Calculated properties

According to r2SCAN, Rb2PuF6 [P-3m1, trigonal] has an electron density-of-states effective mass of 23 m_e, an effective conduction band density of states (300 K) of 2.7e+21 cm^-3, a CB1–CB2 separation within the CBM spin channel of 0.18 eV, an opposite-spin CB edge relative to the overall CB minimum of 0.95 eV, a hole density-of-states effective mass of 26 m_e and a valence band effective density of states N_v at 300 K of 3.2e+21 cm^-3.

According to r2SCAN+rVV10, RuS3Cl8 [P-1] has an electron density-of-states effective mass of 3.5 m_e, an effective conduction band density of states (300 K) of 1.7e+20 cm^-3, an energy offset of the second conduction band from the first of 0.05 eV, a valence-band hole effective mass of 22 m_e, a hole density-of-states effective mass of 16 m_e and a valence band effective density of states N_v at 300 K of 1.6e+21 cm^-3.

At the r2SCAN+U level, CsCoHP3O10 [C2, monoclinic] shows an electron density-of-states effective mass of 17 m_e, an effective conduction band density of states (300 K) of 1.7e+21 cm^-3, a CB1–CB2 separation within the CBM spin channel of 0.17 eV, a valence-band hole effective mass of 3.9 m_e, a hole density-of-states effective mass of 6.4 m_e and a valence band effective density of states N_v at 300 K of 4e+20 cm^-3.

At the r2SCAN+rVV10 level, C10H11BrN4 [P-1, triclinic] shows an electron density-of-states effective mass of 6.4 m_e, an effective conduction band density of states (300 K) of 4.1e+20 cm^-3, an energy offset of the second conduction band from the first of 0.13 eV, a valence-band hole effective mass of 6.2 m_e, a hole density-of-states effective mass of 8.5 m_e and a valence band effective density of states N_v at 300 K of 6.2e+20 cm^-3.

According to r2SCAN+rVV10, NaAuThSe3 [Cmcm, orthorhombic] has an electron density-of-states effective mass of 0.26 m_e, an effective conduction band density of states (300 K) of 3.3e+18 cm^-3, an energy offset of the second conduction band from the first of 0.53 eV, a valence-band hole effective mass of 0.87 m_e, a hole density-of-states effective mass of 2.2 m_e and a valence band effective density of states N_v at 300 K of 8.5e+19 cm^-3.

According to r2SCAN+rVV10, C8H13ClN4O3 [C2, monoclinic] has an electron density-of-states effective mass of 14 m_e, an effective conduction band density of states (300 K) of 1.3e+21 cm^-3, an energy offset of the second conduction band from the first of 0.00 eV, a valence-band hole effective mass of 30 m_e, a hole density-of-states effective mass of 17 m_e and a valence band effective density of states N_v at 300 K of 1.8e+21 cm^-3.

According to r2SCAN, NdAlGe2O7 [P2_1/c, monoclinic] has an electron density-of-states effective mass of 0.41 m_e, an effective conduction band density of states (300 K) of 6.6e+18 cm^-3, an energy offset of the second conduction band from the first of 1.13 eV, a valence-band hole effective mass of 3.0 m_e, a hole density-of-states effective mass of 4.5 m_e and a valence band effective density of states N_v at 300 K of 2.4e+20 cm^-3.

According to r2SCAN, LiGaCr4S8 [F-43m, cubic] has an electron density-of-states effective mass of 0.49 m_e, an effective conduction band density of states (300 K) of 8.6e+18 cm^-3, a CB1–CB2 separation within the CBM spin channel of 0.44 eV, a valence-band hole effective mass of 5.7 m_e, a hole density-of-states effective mass of 11 m_e and a valence band effective density of states N_v at 300 K of 9.4e+20 cm^-3.

At the r2SCAN+rVV10 level, GaZrBr5 [C2/c, monoclinic] shows an electron density-of-states effective mass of 2.3 m_e, an effective conduction band density of states (300 K) of 8.5e+19 cm^-3, an energy offset of the second conduction band from the first of 0.03 eV, a valence-band hole effective mass of 2.0 m_e, a hole density-of-states effective mass of 4.9 m_e and a valence band effective density of states N_v at 300 K of 2.7e+20 cm^-3.

According to r2SCAN+rVV10, PdC6N2H18Cl2 [C2/m, monoclinic] has an electron density-of-states effective mass of 2.1 m_e, an effective conduction band density of states (300 K) of 7.9e+19 cm^-3, an energy offset of the second conduction band from the first of 2.68 eV, a valence-band hole effective mass of 19 m_e, a hole density-of-states effective mass of 17 m_e and a valence band effective density of states N_v at 300 K of 1.8e+21 cm^-3.

According to r2SCAN+rVV10, RbLiErCl5 [C2/c] has an electron density-of-states effective mass of 2.6 m_e, an effective conduction band density of states (300 K) of 1.1e+20 cm^-3, an energy offset of the second conduction band from the first of 0.12 eV, a valence-band hole effective mass of 7.0 m_e, a hole density-of-states effective mass of 8.4 m_e and a valence band effective density of states N_v at 300 K of 6.1e+20 cm^-3.

According to r2SCAN, Na4Cr3VSe8 [R-3m, rhombohedral] has an electron density-of-states effective mass of 1.2 m_e, an effective conduction band density of states (300 K) of 3.1e+19 cm^-3, a CB1–CB2 separation within the CBM spin channel of 1.17 eV, an opposite-spin CB edge relative to the overall CB minimum of 1.10 eV, a valence-band hole effective mass of 3.3 m_e and a hole density-of-states effective mass of 3.1 m_e.

According to r2SCAN, gadolinium calcium oxyborate [Cm, monoclinic] has an electron density-of-states effective mass of 27 m_e, an effective conduction band density of states (300 K) of 3.6e+21 cm^-3, a CB1–CB2 separation within the CBM spin channel of 0.00 eV, a valence-band hole effective mass of 3.6 m_e, a hole density-of-states effective mass of 3.9 m_e and a valence band effective density of states N_v at 300 K of 1.9e+20 cm^-3.

At the r2SCAN level, ZnGe(PO4)2 [C2/m, monoclinic] shows an electron density-of-states effective mass of 0.45 m_e, an effective conduction band density of states (300 K) of 7.5e+18 cm^-3, an energy offset of the second conduction band from the first of 3.19 eV, a valence-band hole effective mass of 1.7 m_e, a hole density-of-states effective mass of 1.8 m_e and a valence band effective density of states N_v at 300 K of 6.1e+19 cm^-3.

According to r2SCAN+U+rVV10, Na3Tl3MnBr8 [R-3m, rhombohedral] has an electron density-of-states effective mass of 0.59 m_e, an effective conduction band density of states (300 K) of 1.1e+19 cm^-3, a CB1–CB2 separation within the CBM spin channel of 0.39 eV, a valence-band hole effective mass of 0.81 m_e, a hole density-of-states effective mass of 1.1 m_e and a valence band effective density of states N_v at 300 K of 3e+19 cm^-3.

At the r2SCAN level, SmCdB5O10 [P2_1/c, monoclinic] shows an electron density-of-states effective mass of 0.71 m_e, an effective conduction band density of states (300 K) of 1.5e+19 cm^-3, an energy offset of the second conduction band from the first of 0.71 eV, a valence-band hole effective mass of 10 m_e, a hole density-of-states effective mass of 10 m_e and a valence band effective density of states N_v at 300 K of 8.2e+20 cm^-3.